{"compound": "fluorinated wurtzite ZnO(0001), with 5.6 bridging F per nm²", "system": "C atom (in C2H3O2; bonded to 3 H and C) of reacted acetic acid (split into C2H3O2 (on Zn) and H (on F)), coverage = 0.92/nm2", "method": "r2SCAN ΔSCF on r2SCAN+rVV10 geometries", "remark": "not checked against measurements; the slab has an unscreened polarization field; other products may be lower", "C 1s binding energy shift relative to C bonded to 3 H and C in gas-phase AcOH [eV]": -0.98, "initial-state contribution to the C 1s core-level shift relative to C bonded to 3 H and C in gas-phase AcOH [eV]": 0.23, "C 1s BE shift due to final-state effects (ref. C bound to 3 H and C in AcOH vapour) [eV]": -1.21}
{"compound": "Ga2O3 glass", "system": "reaction Ga-O + HF → Ga-F + H-O of one molecule with one Ga-O bond, mean of representative bonds, n = 3", "method": "rev-vdW-DF2 on r2SCAN+rVV10 geometries", "remark": "the same calculation in r2SCAN+rVV10 missed its lab check on reaction energies; a learned potential made the glass; the search is unsure in glasses with a metal; many such bonds gave no path; at some sites the attacked bond doesn't fully break; at some sites it includes a lasting rearrangement of the glass", "reaction energy ΔE referenced to the isolated molecule and the bare glass, negative if favorable [eV]": -0.17}
{"compound": "V_O near the SiO2/Si0.75Ge0.25(110) interface, Si0.75Ge0.25 strained to Si", "system": "at a depth of 3.4 Å in amorphous SiO2 from interface 2, 2-fold coordinated by Si", "method": "HSE", "remark": "one site in one model; one charge is only metastable; its rebonding leaves an atom further out short of a bond; this method missed its lab check", "(+2/0) charge transition level above the VBM of Si0.75Ge0.25 [eV]": -0.43, "EC − Et (+2/0, Si0.75Ge0.25) [eV]": 1.32, "thermodynamic charge-state transition energy (+2/0) measured from the valence band top of amorphous SiO2 [eV]": 3.44, "EC − Et (+2/0, a-SiO2) [eV]": 4.04}
{"compound": "gaseous H2NO", "system": "name: aminoxyl radical", "method": "binary-encounter-Bethe (BEB) theory on G0W0 levels//ωB97X-D3(BJ)", "remark": "not checked against measurements", "total cross section for ionization by electron impact at 10 eV [Å²]": 0.0174, "total cross section for ionization by electron impact at 12 eV [Å²]": 0.163, "total cross section for ionization by electron impact at 15 eV [Å²]": 0.529, "total cross section for ionization by electron impact at 20 eV [Å²]": 1.26, "total cross section for ionization by electron impact at 30 eV [Å²]": 2.56, "total cross section for ionization by electron impact at 50 eV [Å²]": 3.86}
{"compound": "polar orthorhombic (Pca21) Hf0.5Zr0.5O2 with Ba on 3.12% of the cation sites and compensating vacancies on 1.56% of the O sites", "system": "(111) film, -1% biaxial strain, Zr16Hf15BaO63 SQS cell, homogeneous polarization switching via Pbcm with O crossing the cation planes", "method": "DFT-LDA", "remark": "the same calculation in r2SCAN+rVV10 missed its lab check; real films switch at far lower fields", "intrinsic coercive field from max. dE/dP along the path, forward switching [MV/cm]": 19.1, "intrinsic coercive field from max. dE/dP along the path, backward switching [MV/cm]": 17.7}
{"compound": "protolytic elimination of HCl from ScHCl2 + H2 to form ScH2Cl in the gas phase", "method": "ωB97X-D3(BJ)", "Sc–H internuclear separation for the new bond in the first-listed product [Å]": 1.81, "BO_Mayer(Sc–H) of the new bond in product 1": 0.96, "q_Hirshfeld(Sc) in product 1 [e]": 0.72, "H-Cl distance (new bond, second product) [Å]": 1.28, "Mayer bond order of the new H-Cl bond in the second product": 0.99}
{"compound": "AlH(CH3) adsorbed on Al/Sc-terminated Al3Sc(111) precovered with 2.5 Me-amd per nm²", "system": "2.03 nm² cell, Me-amd: N,N'-dimethylacetamidinate", "method": "rev-vdW-DF2", "remark": "this method missed its lab check on clean surfaces; an adsorbed state may be short-lived; the clean surface's cell may differ in width", "shift in adsorption energy vs. the clean surface (positive if weaker) [eV]": 0.15}
{"compound": "alpha-quartz SiO2", "space_group": "P3_221, #154", "system": "O-site S neighboring Si-site C (SO–CSi), charge +1, spin 1/2, about C1 symmetry, nucleus: O with 2 Si at 1.61 to 1.62 Å, 2.96 Å from the atom with the most spin", "method": "DD-PBE0 on HSE06 geometries", "isotropic hyperfine interaction with the oxygen-17 nucleus [MHz]": -2.32, "anisotropic ¹⁷O hyperfine coupling constant b (A∥ = a + 2b) [MHz]": -3.32, "quadrupolar coupling constant χ of oxygen-17 [MHz]": -5.22, "Voronoi spin population of the atom [electrons]": 0.018}
{"compound": "Si0.5Ge0.5(100)-(2×1), with one Cl on each dimer atom", "system": "etch step H(g) → H (on the site's neighbour Si), with none of the surface's bonds parted (the first reaction of H• near the Si-Si back bond of (*Si)2SiCl2; once the site has reacted with 1 Cl2), near the site: one Si that starts bonded to Si at 2.33, Si at 2.35, Si at 2.35 and Ge at 2.41 Å, 1.22 nm² cell", "method": "r2SCAN+rVV10", "remark": "includes the strain of a crowded layer; one random arrangement of the alloy", "change in outward dipole moment per cell from the initial surface to the adsorbed products [e Å]": 0.00}
{"compound": "substitutional C at the Si site near the interface between SiO2 and the polar faces of 4H-SiC", "system": "2.3 Å deep in a-SiO2 on C-face 4H-SiC (000-1), interface 2, 4 O neighbours", "method": "HSE", "remark": "one site in one model; a metastable level; includes a wider rearrangement of the stack; involves a charge that breaks a bond of the interface's own; not converged with the cell's size; this method missed its lab check", "E_opt(-1 → -2) above EV of 4H-SiC [eV]": 2.95, "reorganization energy in the final charge state, q = -1 → -2 [eV]": 0.46, "E_opt(-2 → -1) above EV of 4H-SiC [eV]": 1.77, "reorganization energy in the final charge state, q = -2 → -1 [eV]": 0.72, "mass-weighted structural difference between the equilibrium geometries in charge states -1 and -2 [amu^½ Å]": 2.3}
{"compound": "gaseous W(CO)4(NCMe)", "system": "name: (acetonitrile)tetracarbonyltungsten", "method": "binary-encounter-Bethe (BEB) theory on G0W0 levels//ωB97X-D3(BJ)", "remark": "not checked against measurements", "total cross section for ionization by electron impact at 50 eV [Å²]": 22.5, "total cross section for ionization by electron impact at 70 eV [Å²]": 24.4, "total cross section for ionization by electron impact at 100 eV [Å²]": 24.3, "total cross section for ionization by electron impact at 200 eV [Å²]": 20.1, "total cross section for ionization by electron impact at 500 eV [Å²]": 12.2, "total cross section for ionization by electron impact at 1000 eV [Å²]": 7.49}
{"compound": "monoclinic HfO2", "system": "interstitial Cu atom neighboring Hf-site Zr (Cu_i–Zr_Hf), charge 0, spin 1/2, about C1 symmetry, nucleus: Cu with 3 O at 1.95 to 2.19 Å, 1 Zr at 2.55 Å and 3 Hf at 2.63 to 2.74 Å, part of the defect, 2.55 Å from the atom with the most spin", "method": "HSE", "remark": "transition-metal guests' couplings missed their lab check; this charge is never the stable one", "⁶³Cu principal hyperfine coupling constant (smallest in magnitude) [MHz]": 1768, "principal copper-63 hyperfine component of intermediate magnitude [MHz]": 1817, "largest-magnitude principal ⁶³Cu HFCC [MHz]": 1918, "core-electron part A1c of the ⁶³Cu contact hyperfine coupling [MHz]": 7.02}
{"compound": "the gas-phase silylation CuI + SiH2Cl2 → Cu(SiHCl2) + HI", "method": "transition-state theory with Eckart tunneling on CCSD(T)//ωB97X-D3(BJ)", "remark": "not checked against measurements; its basis overbinds saddles with such heavy atoms, so the barrier is probably too low", "log10 rate constant (cm3 molecule-1 s-1, 100 °C, high-P limit)": -23.9, "log10 rate constant (cm3 molecule-1 s-1, 200 °C, high-P limit)": -20.9, "log10 rate constant (cm3 molecule-1 s-1, 300 °C, high-P limit)": -19.2, "log10 rate constant (cm3 molecule-1 s-1, 400 °C, high-P limit)": -18.1}
{"compound": "α-Al2O3", "system": "interstitial H atom neighboring Al-site Mg (H_i–Mg_Al), total magnetic moment 1 μB for q = +1 and 0 μB for q = 0, metastable configuration at q = +1", "method": "DD-r2SCAN + one-dimensional multiphonon theory with HSE06 coupling", "remark": "one charge is never the lowest (negative U); from an extrapolated curve; such values missed their lab check badly, and real capture can be far faster", "hole-capture cross section of the 0 charge state at 300 K, direct multiphonon process [cm²]": 2.1e-15}
{"compound": "Ni3Si", "space_group": "Pm-3m, #221", "system": "Ni-site Y (YNi)", "method": "RPBE on r2SCAN geometries", "remark": "not checked against measurements", "heat of solution of yttrium (references: bulk Y and bulk Ni) [eV]": 1.96}
{"compound": "amorphous SiOCN with 11% H (modelled as Si40O40N18C10H14)", "system": "reaction Si-C + HBr → Si-Br + H-C of one molecule with one Si-C bond, at one 1.86 Å bond picked as typical, with the attacked Si bonded to 2 O, 1 N and 1 C, and the leaving C to 2 H and 2 Si at angles of 109°, 110° and 112° to the bond", "method": "PBE0-D3(BJ) on r2SCAN+rVV10 geometries", "remark": "the glass is a bond-switching model", "calculated Eg (Γ point, unreacted cell without the molecule) [eV]": 6.46, "calculated Eg(Γ) of the cell in the reactant complex [eV]": 6.47, "calculated HOMO–LUMO gap of the product cell at Γ [eV]": 6.30}
{"compound": "AlN(10-10) fully covered with Al–OH and N–H groups (one adsorbate per top-layer Al or N)", "system": "band of the antisymmetric Mo-O stretch of O bonded to Mo (mixed with the bend of NH bonded to three Al; one mode per cell) at the reacting site after the step O-H* + MoO2Cl2 → O-MoO2Cl* + HCl, cell covering 0.9 square nanometres", "method": "rev-vdW-DF2", "remark": "the product may have lower forms", "average interatomic distance in the bonds that stretch [Å]": 1.711}
{"compound": "a-In-Ga-O (cation ratio In:Ga = 2:1)", "system": "Ga atom (bonded to 4 O at 1.84 to 1.88 Å), quenched structure 7, no defects", "method": "HSE06 on r2SCAN geometries", "remark": "such values missed their lab check; a learned potential made the glass", "NQCC C_Q for Ga-71 [MHz]": 30.1}
{"compound": "reaction Si2Cl6* → SiCl2SiCl3* + Cl* on Ni/Si-terminated NiSi(111) precovered with 1.9 (Cp) per nm²", "system": "1.54 nm² of surface per periodic cell", "method": "rev-vdW-DF2", "remark": "this method missed its lab check on clean surfaces' barriers; the clean surface's cell may differ in width", "ΔEa,app (covered − clean), with gas-phase reference states [eV]": -0.06}
{"compound": "HfZrO4", "space_group": "Pc, #7", "system": "Zr-site Y neighboring O-site N (YZr–NO), polar orthorhombic phase, Hf and Zr in alternate (001) planes, charge +1, spin 1/2, on the O site with 2 Hf and 1 Zr at a mean 2.11 Å, about C1 symmetry, nucleus: Hf with 6 O at 2.07 to 2.29 Å and 1 N at 2.23 Å, 2.23 Å from the atom with the most spin", "method": "HSE", "remark": "the isotropic part lacks core polarization", "principal component of A(¹⁷⁷Hf) with the smallest absolute value [MHz]": 2.59, "¹⁷⁷Hf A-tensor eigenvalue of intermediate magnitude [MHz]": 3.38, "¹⁷⁷Hf HFC principal value Aii (greatest in magnitude) [MHz]": 15.0}
{"compound": "a-Ga-Zn-O (cation ratio Ga:Zn = 1:5)", "system": "Zn atom (bonded to 3 O; to 4 O without the defect; 1.83 Å from the defect) at an O vacancy (charge 0; the missing O was bonded to 1 Ga and 3 Zn; nearest metals Zn at 1.4 Å, Zn at 1.8 Å, Zn at 1.9 Å, Ga at 3.0 Å and Zn at 3.4 Å)", "method": "r²SCAN", "remark": "not checked against measurements; a learned potential made the glass; includes a lasting rearrangement of the glass; with the core hole its sign may differ", "initial-state Zn 1s core-level binding energy shift relative to the Zn average in the defect-free film [eV]": 0.41, "initial-state zinc 1s core-electron binding energy minus that of the same atom without the defect [eV]": 0.64}
{"compound": "3C-GaP", "system": "Ga-site Ru (RuGa), global-minimum configuration found for each charge state", "method": "r²SCAN", "remark": "not checked against measurements", "(+/0) level relative to the valence band maximum [eV]": 0.72, "pressure derivative of the (+1/0) level position above the valence-band maximum [meV/GPa]": -6, "∂(E_CBM − ε(+1/0))/∂P [meV/GPa]": -13}
{"compound": "monoclinic ZrO2", "space_group": "P2_1/c, #14", "system": "Zr-site Si neighboring O-site C (SiZr–CO), charge -1, spin 1/2, on the O site with 4 Zr at a mean 2.21 Å, about C1 symmetry, nucleus: O with 3 Zr at 2.04 to 2.17 Å, 3.12 Å from the atom with the most spin", "method": "HSE", "remark": "this charge is never the stable one", "¹⁷O principal hyperfine coupling constant (smallest in magnitude) [MHz]": -3.56, "¹⁷O principal hyperfine coupling constant (middle by magnitude) [MHz]": -3.63, "largest-magnitude principal value of the ¹⁷O hyperfine tensor [MHz]": -12.8, "core-polarization contribution to the ¹⁷O isotropic hyperfine coupling constant [MHz]": 2.33}
{"compound": "ferroelectric o-phase (Pca21) Hf0.5Zr0.5O2 (001) layer between two grounded Pt (111) contacts", "system": "8 cation layers thick, ordered alloy, fcc Pt strained to match the film, abrupt interfaces, single domain, polarization relative to cubic fluorite", "method": "PBEsol in Quantum ESPRESSO on r2SCAN+rVV10 geometries", "remark": "the same calculation in HSE06 missed its lab check; the electrode is strained by up to 5.7%; an electrode reconstructed", "hole Schottky barrier height with polarization pointing toward the interface [eV]": 1.27}